DFT results

## Ca6S5 (#12), (010) surface, 6.0 Å thick
SOGGA results
CBM depth below vacuum: 2.5 eV

## In3GaP3As (#156)
GGA-PBEsol results
computed E_LUMO − E_HOMO: 0.042 eV

## ordered Sb2S0.5Te2.5 (#12)
rVV10 results
arithmetic mean of the Voigt and Reuss shear moduli: 20.28 GPa
E_Hill: 51.05 GPa
polycrystalline Poisson's ratio ν (Hill average): 0.259

## Zr4N4TeSe (C2/m)
GGA-PBEsol results
average volume per atom: 16 Å³/atom

## Zr2TiMo3N6 (#149), neutral N monovacancy (V_{N}), 36-site supercell, all Δμ = 0 relative to the elemental phases
GGA-PBEsol results
formation energy: 3.3 eV

## LaTi2Ga4 (#139)
GGA-PBEsol results
electronic DOS in a window of about ±0.2 eV centered on the Fermi energy: 0.869 states/eV per atom
arithmetic mean of the Voigt and Reuss shear moduli: 27.47 GPa
E_Hill: 75.18 GPa
C11: 174.2 GPa
C12: 75.48 GPa
C13: 53.90 GPa

## HfTiP (#157)
rev-vdW-DF2 results
electronic DOS in a window of about ±0.4 eV centered on the Fermi energy: 0.838 states/eV per atom

## MgHf4N5 (I4/m), (100) surface, 10.6 Å film
HSE12s results
remark: doubtful: it includes the strain energy of another functional's geometry
specific surface energy: 2.3 J/m2